First-principles data

SiHCl2 adsorbed on (112)-oriented, Si-terminated tetragonal WSi2 after prior adsorption of 6.4 Br atoms/nm² (1.24 nm² of surface per periodic cell) was studied in rev-vdW-DF2 (remark: this method missed its lab check on clean surfaces; the surface itself rearranges; the layer rearranges into a higher form than its reference, and a lower one may exist; the layer has a lower arrangement that the search missed), where its formation energy (against HCl(g), SiH4(g) and H2(g)) equals -1.49 eV.

Within DFT-HSE06, O_i point defect near the interface of a-Al2O3 on a-InGa3Zn2O8 (in a-Al2O3, 3.6 Å from interface 1, nearest neighbours 1 Al + 1 O (q = +1) and 4 Al (q = -2), EF at the top of the a-InGa3Zn2O8 valence band, vs. O2 molecules) (remark: one site in one model; not checked against measurements) is found to have a formation energy (charge +1) of 0.17 eV, a formation energy (charge 0) of 1.17 eV, a formation energy (charge -1) of 3.43 eV and a formation energy (charge -2) of 5.49 eV.

NiCl on nickel-terminated δ-Ni2Si(100) (axes b < a < c) with a pre-existing silicon coverage of 13.4 atoms per nm² (1.05 nm² of surface per periodic cell) was studied in r2SCAN+rVV10//rev-vdW-DF2 (remark: the same calculation in rev-vdW-DF2 missed its lab check on clean surfaces), where its formation energy (against Ni(s), HCl(g) and H2(g)) equals -1.19 eV and its change in adsorption energy from the clean surface (positive if weaker) equals 0.26 eV.

Within optB88-vdW//rev-vdW-DF2, the CCHCHC adsorbate on Pt(111) (remark: the same calculation in rev-vdW-DF2 missed its lab check) is found to have a formation energy (against CH4(g) and H2(g)) of 4.63 eV.

Within HISS, an O monovacancy close to the am-SiO2/beta-Ga2O3(-201) heterointerface (1.0 Å into the β-Ga2O3 from interface 1, at a site bonded to 3 Ga + 1 Si, Fermi level at the VBM of β-Ga2O3, against O2 molecules) (remark: one site in one model; not converged with the cell's size; not checked against measurements) is found to have a formation energy (charge +2) of -2.43 eV.

self-trapped holes (a peroxide at charge +2) in amorphous InGaZnO4 (cooled at 270 K/ps) (site: O at the VBM (atoms within a few Å), original neighbours Zn 1.94 Å, Zn 1.99 Å, Zn 2.00 Å, In 2.22 Å, EF at E_CBM, vs. perfect film) was studied in HISS (remark: a learned potential made the glass; not checked against measurements, and a related check on crystals missed; a single hole may be bound too weakly; one site in one model; includes a lasting rearrangement of the glass), where its formation energy (charge +1) equals 1.91 eV.

Within HISS, interstitial oxygen close to the interface between Al2O3 and GaN(0001) (5.1 Å into the amorphous Al2O3 from interface 2, the N face, (000-1), of GaN against Al2O3, bonded to 2 Al + 1 O at charge 0, bonded to 3 Al at charge -2, Fermi level at the VBM of GaN, against O2 molecules) (remark: one site in one model; the defect moves or rebonds away from this site; its depth differs with its charge; not checked against measurements) is found to have a formation energy (charge -1) of 2.36 eV.

SiH2I adsorbed on Si-terminated Mo3Si(110) precovered with 3.7 N(CH3)2 per nm² (1.35 nm² cell) was studied in r2SCAN+rVV10//rev-vdW-DF2 (remark: the same calculation in rev-vdW-DF2 missed its lab check on clean surfaces; the search may have missed a lower arrangement of the layer), where its formation energy (against SiH4(g), HI(g) and H2(g)) equals -1.94 eV.

C on Si's site near the interface of SiO2 on the polar faces of 4H-SiC (model 3) (6.4 Å into the 4H-SiC from interface 2, the C face, (000-1), of 4H-SiC against SiO2, at a site bonded to 4 C, Fermi level at the VBM of 4H-SiC, against graphite and Si) was studied in DFT-r2SCAN (remark: one site in one model; not checked against measurements), where its formation energy (charge 0) equals 4.01 eV.

Within DFT-HSE06, interstitial O near the interface of Hf0.5Zr0.5O2/SiO2 on Si(001) (0.6 Å into the Si from interface 1, the upper (001) face of Si against SiO2, bonded to 2 Si at charge 0, bonded to 2 Si at charge -2, Fermi level at the VBM of Si, against O2 molecules) (remark: one site in one model; its rebonding leaves an atom further out short of a bond; not converged with the cell's size; its depth differs with its charge; not checked against measurements) is found to have a formation energy (charge -1) of -2.64 eV and a formation energy (charge -2) of -1.77 eV.

V_O near the a-Al2O3/bixbyite-In2O3(001) interface (5.1 Å into the amorphous Al2O3 from interface 2, at a site bonded to 3 Al, Fermi level at the VBM of bixbyite In2O3, against O2 molecules) was studied in DFT-r2SCAN (remark: one site in one model; a nearby site is lower; a lower state of another sort isn't counted; the defect moves or rebonds away from this site; a lower structure may be missing; not checked against measurements), where its formation energy (charge +2) equals 0.36 eV.

Ti(CH3C(CH3)O) adsorbed on Si/Ti-terminated C54-TiSi2(131) (axes a < b < c) was studied in RPBE//rev-vdW-DF2 (remark: the same calculation in rev-vdW-DF2 missed its lab check), where its formation energy (against Ti(s), CH4(g), H2O(g) and H2(g)) equals 1.53 eV.

Within r2SCAN+rVV10//rev-vdW-DF2, O atom on Ru(10-15) precovered with 2.4 N,N′-dimethylacetamidinate (Me-amd) groups per nm² (1.69 nm² cell, Me-amd: N,N'-dimethylacetamidinate) (remark: the same calculation in rev-vdW-DF2 missed its lab check on clean surfaces) is found to have a formation energy (against H2O(g) and H2(g)) of -0.67 eV.

Within rev-vdW-DF2, adsorbed SiHCl2 on CoSi(100) (mixed Co/Si termination, Cl precoverage 8.5 nm⁻²) (1.17 nm² of surface per periodic cell) (remark: this method missed its lab check on clean surfaces; the surface itself rearranges) is found to have a formation energy (against HCl(g), SiH4(g) and H2(g)) of -0.97 eV.

O_i point defect near the interface of a-HfO2 on a-InGa3Zn2O8 (1.0 Å into the amorphous InGa3Zn2O8 from interface 2, bonded to 1 Hf + 1 In + 2 O at charge +2, bonded to 2 Hf + 1 In at charge -2, Fermi level at the VBM of amorphous InGa3Zn2O8, against O2 molecules) was studied in DFT-r2SCAN (remark: one site in one model; the defect moves or rebonds away from this site; not checked against measurements), where its formation energy (charge -1) equals 2.06 eV.

Within DFT-r2SCAN, H_i defect in amorphous In-Si oxide, cation ratio In:Si = 14:1 (averaged across sites, EF at the CBM, relative to half the H2 energy) (remark: a learned potential made the glass; not checked against measurements) is found to have a formation energy (charge +1) of -1.36 eV and a formation energy (charge -1, counting only the hydride at -1) of 1.70 eV.